Simulation summary

## tetragonal CsRbTe [P4/nmm]
r²SCAN results
computed direct band gap: 2.256 eV

## trigonal Rh₃PdGa₂ [P-3m1]
HSE06 results
atomic volume: 13.8 Å3/atom